First-principles data

compound  symmetry  system  method  remark  result
monoclinic HfO2  P21/c  In on Hf's site next to Sc on Hf's site, charge -1, spin 1/2, about C1 symmetry, nucleus: O with 2 Hf at 2.01 to 2.12 Å and 1 In at 2.11 Å, 2.93 Å from the atom with the most spin  r²SCAN on HSE06 geometries  a lower, rearranged state exists; in a test radical the isotropic part was over 25% off the all-electron value  isotropic ¹⁷O hyperfine coupling a -6.61 MHz; axial ¹⁷O hyperfine coupling b (A∥ = a + 2b) -6.13 MHz
monoclinic ZrO2  P21/c  Hf on Zr's site next to interstitial O, charge -1, spin 1/2, about C1 symmetry, nucleus: O with 1 O at 2.04 Å, 1 Hf at 2.08 Å and 2 Zr at 2.15 to 2.21 Å, 2.04 Å from the atom with the most spin  HSE  this charge is never the stable one  isotropic ¹⁷O hyperfine coupling a -54.7 MHz; axial ¹⁷O hyperfine coupling b (A∥ = a + 2b) -64.1 MHz; quadrupole coupling eQVzz/h of ¹⁷O -4.03 MHz; field-gradient asymmetry η 0.35; net spin on the atom (in its Voronoi cell) 0.380 electrons; net s spin on the atom (in its PAW sphere) 0.009 electrons
C  Fd3̄m  O(C)-O(C) complex, charge +1, spin 1/2, about Cs symmetry, nucleus: O with 3 C at 1.50 to 1.53 Å, part of the defect, 2.99 Å from the atom with the most spin  HSE  -  isotropic ¹⁷O hyperfine coupling a -13.0 MHz; axial ¹⁷O hyperfine coupling b (A∥ = a + 2b) -0.45 MHz; quadrupole coupling eQVzz/h of ¹⁷O 15.7 MHz; field-gradient asymmetry η 0.00; net spin on the atom (in its Voronoi cell) 0.002 electrons; net s spin on the atom (in its PAW sphere) 0.001 electrons
alpha-Al2O3  R-3c  C on Al's site next to a vacancy of Al, charge +3, spin 5/2, about C1 symmetry, nucleus: O with 4 Al at 1.87 to 1.98 Å, 9.23 Å from the atom with the most spin  DD-PBE0 on HSE06 geometries  -  isotropic ¹⁷O hyperfine coupling a -6.13 MHz; axial ¹⁷O hyperfine coupling b (A∥ = a + 2b) -4.57 MHz; quadrupole coupling eQVzz/h of ¹⁷O 3.15 MHz; net spin on the atom (in its Voronoi cell) 0.130 electrons
ordered Hf₀.₅Zr₀.₅O₂  Pc  Mn(Hf) defect, polar orthorhombic phase, Hf and Zr in alternate (001) planes, charge -2, spin 5/2, about C1 symmetry, nucleus: O with 2 Zr at 1.97 to 2.07 Å and 1 Mn at 2.21 Å, 2.21 Å from the atom with the most spin, mean of 2 alike  PBEsol on HSE06 geometries  -  isotropic ¹⁷O hyperfine coupling a -7.30 MHz; axial ¹⁷O hyperfine coupling b (A∥ = a + 2b) -1.13 MHz; net spin on the atom (in its Voronoi cell) 0.052 electrons
beta-Ga₂O₃  -  Li(Ga)-Fe(Ga) complex, charge -2, spin 5/2, on the Ga site with 6 O at a mean 2.00 Å and the Ga site with 6 O at a mean 2.00 Å, about C1 symmetry, nucleus: O with 2 Ga at 1.82 to 1.92 Å and 1 Fe at 2.03 Å, 2.03 Å from the atom with the most spin  PBEsol on HSE06 geometries  -  isotropic ¹⁷O hyperfine coupling a -13.3 MHz; axial ¹⁷O hyperfine coupling b (A∥ = a + 2b) -2.21 MHz; quadrupole coupling eQVzz/h of ¹⁷O 4.22 MHz; net spin on the atom (in its Voronoi cell) 0.127 electrons
rutile TiO2  P42/mnm  Ni on Ti's site, charge +1, spin 1/2, about C1 symmetry, nucleus: O with 1 Ni at 1.88 Å and 2 Ti at 1.90 to 2.10 Å, 2.6 Å from the atom with the most spin  HSE  this charge is never the stable one; the ground state is unsure  isotropic ¹⁷O hyperfine coupling a -6.00 MHz; axial ¹⁷O hyperfine coupling b (A∥ = a + 2b) -5.78 MHz; quadrupole coupling eQVzz/h of ¹⁷O -7.51 MHz; field-gradient asymmetry η 0.35; net spin on the atom (in its Voronoi cell) 0.029 electrons; net s spin on the atom (in its PAW sphere) 0.001 electrons
α-quartz GeO₂  P3₁21  Y(Ge)-Y(Ge) complex, charge -1, spin 1/2, about C1 symmetry, nucleus: O with 1 Ge at 1.81 Å, with the most spin  HSE  this charge is never the stable one  isotropic ¹⁷O hyperfine coupling a -38.7 MHz; axial ¹⁷O hyperfine coupling b (A∥ = a + 2b) -133 MHz; quadrupole coupling eQVzz/h of ¹⁷O -14.2 MHz; field-gradient asymmetry η 0.67; net spin on the atom (in its Voronoi cell) 0.895 electrons; net s spin on the atom (in its PAW sphere) 0.011 electrons
MgO  Fm3̄m  Re(Mg) defect, charge +1, spin 1, about D4h symmetry, nucleus: O with 6 Mg at 2.07 to 2.12 Å, 4.69 Å from the atom with the most spin, mean of 16 alike  PBEsol on HSE06 geometries  -  isotropic ¹⁷O hyperfine coupling a -0.38 MHz; axial ¹⁷O hyperfine coupling b (A∥ = a + 2b) -0.19 MHz; quadrupole coupling eQVzz/h of ¹⁷O -0.10 MHz; net spin on the atom (in its Voronoi cell) 0.001 electrons